Within r2SCAN+rVV10, SiH3(NSi2H6) adsorbed on a full inhibitor layer of aniline (bound by aniline → C6H6N* + ½ H2; 2.7 per nm²) on clean W(110) surface (A = 1.48 nm² per cell) (remark: it binds more strongly between the inhibitors) is found to have a nearest-neighbor distance from the molecule's Si to inhibitor C of 3.47 Å, a height of the precursor Si atom above the topmost heavy atom of the undisturbed layer of -0.1 Å and a net Bader charge on the adsorbed molecule of -0.02 e.